Simulation summary

Crystal & Functional & Remark & Excess energy of Mg on a substitutional site over the most favorable Mg configuration there [eV] & E(Mg_Al + V_Al pair) − E(most stable Mg state there) [eV] & ΔE_int for Mg (interstitial or interstitialcy, relative to the most stable Mg state there) [eV] \\
\hline
magnesium diffusing along a symmetric Σ3 (112)[1-10] tilt boundary in FCC aluminum & PBEsol & the same calculation in r2SCAN missed its lab check & 0.00 & 0.54 & 0.71 \\